{"formula": "LiMnAlF6", "sg": "P321", "xc": "r2SCAN+U", "ρ_calc [g/cm³]": 3.46, "energy above the lowest-energy combination of other phases [meV atom⁻¹]": -17, "measured": "LiMnAlF6 (trigonal): density = 3.45 g/cm³ (X-ray density)"}
{"formula": "CaC", "sg": "#71", "xc": "r²SCAN", "ρ_calc [g/cm³]": 2.49, "energy above the lowest-energy combination of other phases [meV atom⁻¹]": 155, "energy of cohesion [eV atom⁻¹]": 4.93, "electronic DOS g(EF) [per eV per atom]": 0.59}
{"formula": "Ge31Si", "sg": "#217", "xc": "r²SCAN", "ρ_calc [g/cm³]": 5.20, "energy above the lowest-energy combination of other phases [meV atom⁻¹]": 0, "energy of cohesion [eV atom⁻¹]": 3.90}
{"formula": "V5B2S2", "sg": "#64", "xc": "GGA-PBEsol", "ρ_calc [g/cm³]": 5.77, "energy above the lowest-energy combination of other phases [meV atom⁻¹]": 95, "electronic DOS g(EF) [per eV per atom]": 0.60}
{"formula": "Ba4Al6O13", "sg": "C2", "xc": "r²SCAN", "ρ_calc [g/cm³]": 4.00, "energy above the lowest-energy combination of other phases [meV atom⁻¹]": 87, "energy of cohesion [eV atom⁻¹]": 6.10}
{"formula": "V4SiC3", "sg": "#194", "xc": "r²SCAN", "ρ_calc [g/cm³]": 5.52, "energy above the lowest-energy combination of other phases [meV atom⁻¹]": 66, "energy of cohesion [eV atom⁻¹]": 6.34, "electronic DOS g(EF) [per eV per atom]": 0.71}
{"formula": "Ba3Y4O9", "sg": "#146", "xc": "r²SCAN", "ρ_calc [g/cm³]": 5.55, "energy above the lowest-energy combination of other phases [meV atom⁻¹]": 11, "energy of cohesion [eV atom⁻¹]": 6.48}
{"formula": "YSc2Rh4Al", "sg": "#123", "xc": "r²SCAN", "ρ_calc [g/cm³]": 7.78, "energy above the lowest-energy combination of other phases [meV atom⁻¹]": 76, "energy of cohesion [eV atom⁻¹]": 5.68, "electronic DOS g(EF) [per eV per atom]": 0.30}
{"formula": "VMnRuOs", "sg": "#216", "xc": "r²SCAN", "ρ_calc [g/cm³]": 12.16, "energy above the lowest-energy combination of other phases [meV atom⁻¹]": -8, "electronic DOS g(EF) [per eV per atom]": 0.57}
{"formula": "IrTe3", "sg": "#204", "xc": "r2SCAN+rVV10", "ρ_calc [g/cm³]": 8.59, "energy above the lowest-energy combination of other phases [meV atom⁻¹]": 265, "energy of cohesion [eV atom⁻¹]": 3.80, "electronic DOS g(EF) [per eV per atom]": 0.66, "measured": "IrTe3 (phase not stated): density = 9.5 g/cm³ (298 K)"}
{"formula": "KAu2", "sg": "#227", "xc": "GGA-PBEsol", "ρ_calc [g/cm³]": 11.02, "electronic DOS g(EF) [per eV per atom]": 0.27}
{"formula": "TiNb4MoSn2", "sg": "P-4m2", "xc": "r²SCAN", "ρ_calc [g/cm³]": 8.64, "energy above the lowest-energy combination of other phases [meV atom⁻¹]": 36, "energy of cohesion [eV atom⁻¹]": 5.54, "electronic DOS g(EF) [per eV per atom]": 1.29}
{"formula": "Zr3S4", "sg": "#65", "xc": "r²SCAN", "ρ_calc [g/cm³]": 4.84, "energy above the lowest-energy combination of other phases [meV atom⁻¹]": 54, "energy of cohesion [eV atom⁻¹]": 5.92, "electronic DOS g(EF) [per eV per atom]": 0.48}
{"formula": "Ca11Bi2O11", "sg": "#53", "xc": "rev-vdW-DF2", "ρ_calc [g/cm³]": 4.55, "energy above the lowest-energy combination of other phases [meV atom⁻¹]": 44, "electronic DOS g(EF) [per eV per atom]": 0.03}
{"formula": "HfTa3O6", "sg": "R-3", "xc": "r²SCAN", "ρ_calc [g/cm³]": 9.77, "energy above the lowest-energy combination of other phases [meV atom⁻¹]": 3, "energy of cohesion [eV atom⁻¹]": 7.59}
{"formula": "Co2Ti9N2I5", "sg": "P-4m2", "xc": "r²SCAN", "ρ_calc [g/cm³]": 4.59, "energy above the lowest-energy combination of other phases [meV atom⁻¹]": 116, "energy of cohesion [eV atom⁻¹]": 4.60, "electronic DOS g(EF) [per eV per atom]": 0.34}
{"formula": "Ag3CuSi2Te6", "sg": "#1", "xc": "r2SCAN+rVV10", "ρ_calc [g/cm³]": 5.82, "energy above the lowest-energy combination of other phases [meV atom⁻¹]": 30}
{"formula": "AlVO4", "sg": "P-1", "xc": "r2SCAN+U", "ρ_calc [g/cm³]": 3.33, "energy above the lowest-energy combination of other phases [meV atom⁻¹]": -35}
{"formula": "Ba2Ge2Te5", "sg": "#33", "xc": "r2SCAN+rVV10", "ρ_calc [g/cm³]": 5.69, "energy above the lowest-energy combination of other phases [meV atom⁻¹]": -30, "energy of cohesion [eV atom⁻¹]": 3.82, "measured": "density = 5.746 g/cm³ (orthorhombic, X-ray density)"}
{"formula": "IrTe4", "sg": "P2/m", "xc": "vdW-DF-cx", "ρ_calc [g/cm³]": 8.49, "electronic DOS g(EF) [per eV per atom]": 0.336}
{"formula": "Sc2NS", "sg": "#194", "xc": "r²SCAN", "ρ_calc [g/cm³]": 3.93, "energy above the lowest-energy combination of other phases [meV atom⁻¹]": 34, "energy of cohesion [eV atom⁻¹]": 6.05, "electronic DOS g(EF) [per eV per atom]": 0.42}
{"formula": "NiTi2O5", "sg": "C2/c", "xc": "r²SCAN", "ρ_calc [g/cm³]": 4.70, "energy above the lowest-energy combination of other phases [meV atom⁻¹]": 15, "energy of cohesion [eV atom⁻¹]": 6.29}
{"formula": "Be2AsN3", "sg": "#44", "xc": "r²SCAN", "ρ_calc [g/cm³]": 4.36, "energy above the lowest-energy combination of other phases [meV atom⁻¹]": 6, "energy of cohesion [eV atom⁻¹]": 4.82}
{"formula": "TiSnO4", "sg": "#65", "xc": "r²SCAN", "ρ_calc [g/cm³]": 5.66, "energy above the lowest-energy combination of other phases [meV atom⁻¹]": 24}
{"formula": "Na2N", "sg": "#44", "xc": "rev-vdW-DF2", "ρ_calc [g/cm³]": 1.35, "energy above the lowest-energy combination of other phases [meV atom⁻¹]": 73, "electronic DOS g(EF) [per eV per atom]": 0.42}
{"formula": "Nb3W", "sg": "#225", "xc": "GGA-PBEsol", "ρ_calc [g/cm³]": 11.34, "energy above the lowest-energy combination of other phases [meV atom⁻¹]": 8, "electronic DOS g(EF) [per eV per atom]": 1.07}
{"formula": "Sc3ZrRh4SbTe3", "sg": "#111", "xc": "r2SCAN+rVV10", "ρ_calc [g/cm³]": 7.71, "energy above the lowest-energy combination of other phases [meV atom⁻¹]": 10, "energy of cohesion [eV atom⁻¹]": 5.49}
{"formula": "SnF3", "sg": "#191", "xc": "r2SCAN+rVV10", "ρ_calc [g/cm³]": 3.44, "energy above the lowest-energy combination of other phases [meV atom⁻¹]": 212, "energy of cohesion [eV atom⁻¹]": 3.96, "electronic DOS g(EF) [per eV per atom]": 0.24}
{"formula": "ottemannite Sn2S3", "sg": "#62", "xc": "r2SCAN+rVV10", "ρ_calc [g/cm³]": 4.67, "energy above the lowest-energy combination of other phases [meV atom⁻¹]": -1, "energy of cohesion [eV atom⁻¹]": 3.76, "measured": "density = 4.87 g/cm³ (ottemannite, synthetic)"}
{"formula": "GeTe2O8", "sg": "Cc", "xc": "r2SCAN+rVV10", "ρ_calc [g/cm³]": 5.37, "energy above the lowest-energy combination of other phases [meV atom⁻¹]": 48, "energy of cohesion [eV atom⁻¹]": 4.10}
{"formula": "ZnAuPS4", "sg": "#82", "xc": "r2SCAN+rVV10", "ρ_calc [g/cm³]": 5.03, "energy above the lowest-energy combination of other phases [meV atom⁻¹]": 42, "energy of cohesion [eV atom⁻¹]": 3.42}
{"formula": "YAlO3", "sg": "Pnma", "xc": "r²SCAN", "ρ_calc [g/cm³]": 5.35, "energy above the lowest-energy combination of other phases [meV atom⁻¹]": -2, "energy of cohesion [eV atom⁻¹]": 6.88, "measured": "density = 5.35 g/cm³ (perovskite, from unit-cell volume)"}